[r2SCAN+rVV10] α-quartz SiO2(10-10) with 7.6 vicinal silanols per nm², reaction O-H* + AlMe3 → O-AlMe2* + CH4 (first ligand exchange), 1.31 nm² cell (remark: not checked against measurements): adsorption energy before reaction (negative if bound) = -1.15 eV, reaction energy with both reactants and products at infinite separation = -2.81 eV, pre-desorption reaction energy, from separated reactants to adsorbed products = -2.97 eV, E_des (product) = 0.16 eV
[HSE06-D3(BJ)//r2SCAN+rVV10] bare wurtzite ZnO(10-10), reaction SiH2(NEt2)2 → SiH2(NEt2)* + NEt2* (dissociative adsorption), 1.34 nm² cell (remark: not checked against measurements): adsorption energy before reaction (negative if bound) = -3.13 eV, reaction energy relative to the separated reactants = -2.09 eV, ΔE_rxn from the separated reactants to the product, at the most favourable site found = -2.26 eV
[RPBE//r2SCAN+rVV10] Ge(100)-2×1 covered by OH and H (one each per dimer), same-side OH arrangement along the dimer row, reaction O-H* + MgCp2 → O-Mg(C5H5)* + CpH (first ligand exchange), A = 1.28 nm² per surface cell (remark: not checked against measurements): adsorption energy before reaction (negative if bound) = 0.75 eV, reaction energy with both reactants and products at infinite separation = -0.34 eV, ΔE_rxn from the separated reactants to the separated products, at the most favourable site found = -0.45 eV, pre-desorption reaction energy, from separated reactants to adsorbed products = 0.28 eV, E_des (product) = -0.63 eV
[HSE06-D3(BJ)//r2SCAN+rVV10] a-Si3N4 slab carrying 4.3 F and 4.3 NH per nm² of surface, etch step (*N)3SiF + H(g) → (*N)2SiF• + *NH (H• breaking the Si-N back bond, from the N side), Si centre, initial bonds to F/N/N/N of 1.58/1.73/1.77/1.80 Å, 1.73 Å bond ruptured, surface supercell of 1.16 nm² (remark: not checked against measurements; one patch of a glass that a learned potential made; one site of one small amorphous model; the surface is metastable, as it has a lower form): reactant adsorption energy (negative if bound) = 0.03 eV, reaction energy ΔE at the best site identified (product minus isolated reactants) = -0.97 eV
[HSE06-D3(BJ)//r2SCAN+rVV10] bare InN(0001)-2×2 surface with In adatoms, reaction Al(CH3)3(g) → Al(CH3)2* + CH3* (dissociative adsorption; Al(CH3)2 goes to the In rest atom and CH3 to the In adatom) at an adatom and the nearest rest atom (bare In and bare In), A = 1.30 nm² per surface cell (remark: not checked against measurements): adsorption energy before reaction (negative if bound) = -1.52 eV, reaction energy relative to the separated reactants = -1.36 eV
[rev-vdW-DF2//r2SCAN+rVV10] clean (110) surface of AlAs, reaction GaCl3(g) → GaCl2* + Cl* (dissociative adsorption; GaCl2 goes to the As atom and Cl to the Al atom) at two bonded surface atoms (bare Al and bare As), in-plane supercell area of 1.36 nm² (remark: not checked against measurements): reactant adsorption energy (negative if bound) = -2.53 eV
[r2SCAN+rVV10] bare aluminum (111) facet, etch step CH3F(g) → CH3 (on 1 Al) + F (on 1 Al) (CH3F breaking its C-F bond), surface area of 1.10 nm² per cell (remark: not checked against measurements): adsorption energy before reaction (negative if bound) = -0.20 eV, reaction energy from the separated reactants to the product = -2.05 eV
[HSE06-D3(BJ)//r2SCAN+rVV10] clean anatase TiO2 (101) surface, reaction AlMe3 → AlMe2* + Me* (dissociative adsorption), in-plane supercell area of 1.16 nm² (remark: not checked against measurements): reactant adsorption energy (negative if bound) = -1.78 eV, reaction energy relative to the separated reactants = -1.94 eV, ΔE_rxn relative to the separated reactants, best site found = -2.07 eV
[RPBE//r2SCAN+rVV10] hydroxylated monoclinic ZrO2(-111) with 4.5 bridging OH/nm², reaction O-H* + AlMe2Cl → O-AlMeCl* + CH4 (first ligand exchange), A = 1.33 nm² per surface cell (remark: not checked against measurements): adsorption energy before reaction (negative if bound) = -1.26 eV
[RPBE//r2SCAN+rVV10] amorphous InGaZnO4 with 6.9 × 10¹⁴ OH groups/cm², reaction O-H* + AlEt3 → O-AlEt2* + C2H6 (first ligand exchange), in-plane supercell area of 1.16 nm² (remark: not checked against measurements; one patch of a glass that a learned potential made): reactant adsorption energy (negative if bound) = -0.33 eV, E_rxn (non-interacting reactants to non-interacting products) = -2.31 eV, pre-desorption reaction energy E_rxn (vs. separated reactants) = -2.06 eV, energy cost of releasing the product molecule from the surface into the gas phase = -0.24 eV
[r2SCAN+rVV10] Si(100)-(2×1):H, one H per surface dimer atom, reaction Si-H* + Fe(iPr-amd)2 → Si-Fe(iPr-amd)* + HiPr-amd (ligand exchange on a hydrogen-ended surface; iPr-amd = N,N'-diisopropylacetamidinato), A = 1.18 nm² per surface cell (remark: not checked against measurements): adsorption energy before reaction (negative if bound) = -0.88 eV, reaction energy with both reactants and products at infinite separation = 0.45 eV, ΔE_rxn from the separated reactants to the separated products, at the most favourable site found = 0.26 eV, pre-desorption reaction energy, from separated reactants to adsorbed products = -1.07 eV, E_des (product) = 1.52 eV
[ωB97M-V//r2SCAN+rVV10] otherwise clean GaN(10-10), strained by +1.5% in its plane, reaction NH3(g) + CH3* → NH2* + CH4(g) (exchange with a surface group; the molecule's H atom bonds to the surface group's C atom, and the rest of the molecule stays on the surface) at a surface Ga atom, a neighbouring N bears H, 1.35 nm² cell (remark: not checked against measurements): adsorption energy before reaction (negative if bound) = -1.61 eV, reaction energy with both reactants and products at infinite separation = -0.33 eV, pre-desorption reaction energy, from separated reactants to adsorbed products = -0.24 eV
[RPBE//r2SCAN+rVV10] clean iridium (111) surface, reaction Ti(NMe2)4 → Ti(NMe2)3* + NMe2* (dissociative adsorption), A = 1.02 nm² per surface cell (remark: not checked against measurements): adsorption energy before reaction (negative if bound) = 0.71 eV, reaction energy relative to the separated reactants = 0.49 eV, ΔE_rxn from the separated reactants to the product, at the most favourable site found = 0.51 eV
[r2SCAN+rVV10] otherwise bare InAs(110), reaction PH3(g) + CH3* → PH2* + CH4(g) (exchange with a surface group; the molecule's H atom bonds to the surface group's C atom, and the rest of the molecule stays on the surface) at a surface In atom, H on an adjacent As, 1.57 nm² surface cell (remark: not checked against measurements): adsorption energy before reaction (negative if bound) = -0.76 eV, reaction energy with both reactants and products at infinite separation = -0.91 eV, pre-desorption reaction energy, from separated reactants to adsorbed products = -1.15 eV, E_des (product) = 0.24 eV
[RPBE//r2SCAN+rVV10] fluorinated (0001)-oriented alpha-phase Al2O3, fluorine areal density 10.2×10¹⁴ cm⁻², ligand transfer F* + Al(CH3)3 → CH3* + AlF(CH3)2, which hands CH3 to a top Al atom (originally bonded to 2 O and 2 F; already with 2 CH3 in place of as many F), surface area of 1.37 nm² per cell (remark: not checked against measurements; the starting surface has a lower form): adsorption energy before reaction (negative if bound) = 0.01 eV, energy of the adsorbed product state with respect to the separated reactants = 2.00 eV
[rev-vdW-DF2//r2SCAN+rVV10] amorphous ZrF4, ligand transfer F* + SiHCl(CH3)2 → Cl* + SiHF(CH3)2, which hands Cl to a top Zr atom (originally bonded to 6 F), 1.39 nm² cell (remark: not checked against measurements; one site of one small amorphous model): adsorption energy before reaction (negative if bound) = -0.56 eV, energy of the separated products relative to the separated reactants = -0.08 eV, energy of the adsorbed product state with respect to the separated reactants = -0.65 eV, reaction energy of the product desorption step = 0.56 eV
[HSE06-D3(BJ)//r2SCAN+rVV10] hydroxylated m-HfO2(-111) with 2.3 terminal and 2.3 bridging OH/nm², etch step HBr(g) → Br (on 1 Hf) + H (on 1 O), with the surface's H-O formed, and O-H parted (HBr splitting its H-Br bond, starting over Hf and O), surface area of 1.31 nm² per cell (remark: not checked against measurements): adsorption energy before reaction (negative if bound) = -0.65 eV, reaction energy from the separated reactants to the product = -1.82 eV
[ωB97M-V//r2SCAN+rVV10] (01-12) surface of InF3, ligand transfer F* + HBr → Br* + HF, which hands Br to a top In atom (originally bonded to 6 F), surface area of 1.17 nm² per cell (remark: not checked against measurements): adsorption energy before reaction (negative if bound) = -0.36 eV, energy of the separated products relative to the separated reactants = -0.51 eV, energy of the adsorbed product state with respect to the separated reactants = -1.04 eV, reaction energy of the product desorption step = 0.53 eV
[r2SCAN+rVV10] AlN(0001) carrying three F atoms per four outermost-layer Al atoms, etch step *AlF + HF(g) → *AlF-F + H (on 1 N) (HF splitting its H-F bond), at a site with one Al that starts bonded to F at 1.67, N at 1.91, N at 1.93 and N at 1.93 Å, 1.00 nm² cell (remark: not checked against measurements; the polar slab has an unscreened field): reactant adsorption energy (negative if bound) = -1.56 eV, reaction energy from separated reactants to product = -1.14 eV
[ωB97M-V//r2SCAN+rVV10] (110) surface of MgF2, ligand transfer F* + SiBr4 → Br* + SiFBr3, which hands Br to a top Mg atom (originally bonded to 5 F), surface area of 1.58 nm² per cell (remark: not checked against measurements): adsorption energy before reaction (negative if bound) = -0.76 eV, energy of the adsorbed product state with respect to the separated reactants = -0.64 eV
[HSE06-D3(BJ)//r2SCAN+rVV10] six-coordinated surface site of ScF3(100), ligand transfer F* + Hacac → acac* + HF, which hands acac to a top Sc atom (originally bonded to 6 F), surface area of 1.62 nm² per cell (remark: not checked against measurements): adsorption energy before reaction (negative if bound) = -1.81 eV, energy of the separated products relative to the separated reactants = -0.92 eV, energy of the adsorbed product state with respect to the separated reactants = -1.17 eV, reaction energy of the product desorption step = 0.25 eV
[r2SCAN+rVV10] α-AlF3 (01-12) surface with one additional AlF3 unit on it, ligand transfer F* + Al(CH3)3 → CH3* + AlF(CH3)2, which hands CH3 to the added Al atom (originally bonded to 5 F; already with 2 CH3 in place of as many F), surface area of 1.92 nm² per cell (remark: not checked against measurements): adsorption energy before reaction (negative if bound) = -2.00 eV, ΔE_rxn (separated reactants → separated products, lowest-energy surface configuration found) = 0.88 eV
[HSE06-D3(BJ)//r2SCAN+rVV10] GaF3(01-12), fivefold site, ligand transfer F* + AlCl(CH3)2 → Cl* + AlF(CH3)2, which hands Cl to a top Ga atom (originally bonded to 5 F; already with 2 Cl in place of as many F), surface area of 2.01 nm² per cell (remark: not checked against measurements): adsorption energy before reaction (negative if bound) = -2.23 eV
[HSE06-D3(BJ)//r2SCAN+rVV10 with a ωB97M-V cluster correction] Si0.5Ge0.5(100) surface with OH on the Si atom and H on the Ge atom of every dimer, on alternating sides of the dimer row, etch step (*Ge)(*GeH)(*Si)Si(OH) + HF(g) → (*Ge)(*Si)SiF(OH) + *GeH2 (HF breaking the Si-Ge dimer bond), central Si, starting bonds to O/Si/Ge/Ge = 1.66/2.36/2.40/2.46 Å, dissociation of the 2.46 Å bond, 1.22 nm² per cell (remark: not checked against measurements; one random arrangement of the alloy): reactant adsorption energy (negative if bound) = -0.67 eV
[r2SCAN+rVV10] bare InSb(110) surface, reaction H2O(g) → OH* + H* (dissociative adsorption; OH goes to the In atom and H to the Sb atom) at two bonded surface atoms (bare In and bare Sb), A = 1.80 nm² per surface cell (remark: not checked against measurements): adsorption energy before reaction (negative if bound) = -0.76 eV, reaction energy relative to the separated reactants = 0.38 eV
[ωB97M-V//r2SCAN+rVV10] hydroxyl-covered (0001) face of hexagonal La2O3 with an areal density of 10.0 OH nm⁻², reaction OH* + NH3 → NH2* + H2O (surface group's replacement), A = 1.20 nm² per surface cell (remark: not checked against measurements): adsorption energy before reaction (negative if bound) = -0.56 eV, ΔE_rxn from the separated reactants to the separated products, at the most favourable site found = 0.87 eV
[RPBE//r2SCAN+rVV10] bare (111)-oriented bixbyite In2O3 surface, etch step CF3I(g) → CF3 (on 1 O) + I (on 3 In) (CF3I breaking its C-I bond), simulation cell of 1.78 nm² (remark: not checked against measurements): reactant adsorption energy (negative if bound) = 0.06 eV, reaction energy from separated reactants to product = -2.14 eV
[r2SCAN+rVV10] unmodified α-MoO3(010) surface, ligand transfer O* + TaF5 → O-TaF4* + F*, which hands F to a top Mo atom (originally bonded to 6 O), surface area of 1.29 nm² per cell (remark: not checked against measurements; the slab may be too thin): adsorption energy before reaction (negative if bound) = -0.80 eV, ΔE (separated reactants → product, best site) = -0.29 eV
[r2SCAN+rVV10] bare Re(0001), reaction TiCl4 → TiCl3* + Cl* (dissociative adsorption), 1.05 nm² cell (remark: not checked against measurements): adsorption energy before reaction (negative if bound) = -3.17 eV, ΔE_rxn from the separated reactants to the product, at the most favourable site found = -3.11 eV
[rev-vdW-DF2//r2SCAN+rVV10] otherwise H-covered 3C-SiC(001)-2×1, reaction H(g) + CH3* → CH4(g) (abstraction by a radical) at a surface Si atom, a neighbouring Si bears H, 1.52 nm² cell (remark: not checked against measurements; the surface has already gained unpaired spins): adsorption energy before reaction (negative if bound) = -0.73 eV
[RPBE//r2SCAN+rVV10] β-phase Ga2O3(010) surface after hydroxylation, with areal densities of 5.8 nm⁻² for terminal OH and 5.8 nm⁻² for bridging OH, reaction O-H* + Sn(OMe)4 → O-Sn(OMe)3* + MeOH (first ligand exchange), A = 1.37 nm² per surface cell (remark: not checked against measurements; other bonds change too): adsorption energy before reaction (negative if bound) = -0.47 eV
[rev-vdW-DF2//r2SCAN+rVV10] bare Al0.5Ga0.5N(10-10) surface, reaction Ga(CH3)3(g) → Ga(CH3)2* + CH3* (dissociative adsorption; Ga(CH3)2 goes to the N atom and CH3 to the Ga atom) at two bonded surface atoms (bare Ga and bare N), A = 1.27 nm² per surface cell (remark: not checked against measurements; one random arrangement of the alloy): adsorption energy before reaction (negative if bound) = -1.67 eV, reaction energy relative to the separated reactants = -2.39 eV